DFT results

ordered Ta0.5Nb0.5SiAs (P4mm) by r2SCAN meta-GGA => average partial charge on tantalum by Bader partitioning 1.26 e, average partial charge on niobium by Bader partitioning 1.16 e, average partial charge on silicon by Bader partitioning -0.41 e, average partial charge on arsenic by Bader partitioning -0.80 e
Sr2Zn3Al2 (C2/m) by r2SCAN meta-GGA => plasma frequency 4.31 eV, Fermi velocity v_F (rms) 6.47 ×10⁵ m/s, ρλ 18.6 ×10⁻¹⁶ Ω m², minimum plasma frequency 3.23 eV, maximum Drude plasma frequency 4.83 eV, resistivity × MFP along the best axis 15.2 ×10⁻¹⁶ Ω m²
Ca2Au3Ga (Fmmm) by r2SCAN meta-GGA => formation enthalpy -0.74 eV atom⁻¹
Pd5AgSi (P4/mmm) by r2SCAN meta-GGA (remark: metallic, and in good metals electrons carry most of the heat) => Wiedemann–Franz estimate of κ_e at room temperature 130 W m⁻¹ K⁻¹, B/G ratio 3.18, longitudinal elastic wave velocity (v_l) 4.74 km s⁻¹, sound velocity v_T (shear mode) 2.23 km s⁻¹, average speed of sound 2.51 km s⁻¹, Debye temperature (Θ_D) 301 K, κ_min 0.83 W m⁻¹ K⁻¹
AcCuSn (P6_3/mmc) by r2SCAN meta-GGA => cell volume per atom 27.4 A^3/atom
CsHgAuS2 (Cmme) by r2SCAN+rVV10 => electron effective mass along [010] 0.31 m0, effective mass of electrons along the crystallographic a axis 0.54 m0, c-axis electron effective mass 1.6 m0
Ti2AsSe6 (C2/m) by r2SCAN+rVV10 => cell volume per atom 23.1 A^3/atom
Ni2RhPt (P4/mmm) by r2SCAN meta-GGA => cell volume per atom 12.8 A^3/atom
ordered Fe2CoSn0.5Si0.5 (P-4m2) by r2SCAN meta-GGA => EFG V_zz (Si) 0.16 ×10²¹ V/m², η_Q(Si) 0.00
Hf2BSe (R-3m) by r2SCAN meta-GGA => cell volume per atom 17.0 A^3/atom
Ba3CoScO6 (R-3c) by r2SCAN+U => formation enthalpy -2.83 eV atom⁻¹
MoNiRh2 (Pmmn) by r2SCAN meta-GGA => Fermi-level density of states 0.71 per eV per atom
KTlOs2O8 (C2/m) by r2SCAN meta-GGA => T_N 14 K, T_MFA 20 K, Weiss temperature θ_W -16 K, width of the magnon spectrum 12 meV, maximum spin-wave velocity 5.9 km s⁻¹, min. magnon speed 3.5 km s⁻¹
rubidium silver bismuth chloride (I4/m) by r2SCAN+rVV10 => energy above the convex hull 12 meV atom⁻¹, cohesive energy of the solid 3.12 eV atom⁻¹, crystal density 3.96 g cm⁻³, E_form (SOC) -1.555 eV atom⁻¹
ThPa3O8 (R-3m) by HSE06 hybrid DFT => largest sphere-integrated Pa moment magnitude 0.80 Bohr magnetons
Sr8Sb4OF2 (I4/mmm) by r2SCAN+rVV10 => average atomic basin volume of strontium from Bader analysis 20.1 Å3, average atomic basin volume of antimony from Bader analysis 56.4 Å3, average atomic basin volume of oxygen from Bader analysis 17.2 Å3, average atomic basin volume of fluorine from Bader analysis 13.6 Å3